{"compound": "AuGe₂LaPd", "space_group": "P4/nmm, No. 129", "system": "(100) facet, 4.4 Å film", "method": "PBEsol", "electronic density of states near the Fermi level (within about 0.2 eV) [states/eV per atom]": 0.742}
{"compound": "GeNi₅", "space_group": "Cmmm, No. 65", "system": "(010) facet, 10.4 Å film", "method": "r2SCAN", "electronic density of states near the Fermi level (within about 0.2 eV) [states/eV per atom]": 0.899, "spin polarisation near the Fermi level [%]": -58.42, "largest atomic spin magnetic moment [μ_B]": 0.418}
{"compound": "BiInMgSn", "space_group": "P4mm, No. 99", "system": "(110) facet, 12.2 Å film", "method": "PBEsol", "electronic density of states near the Fermi level (within about 0.2 eV) [states/eV per atom]": 0.497}
{"compound": "Pd₂Ti", "system": "(001) slab, about 9 Å thick", "method": "vdW-DF3-opt2", "electronic density of states near the Fermi level (within about 0.2 eV) [states/eV per atom]": 0.964}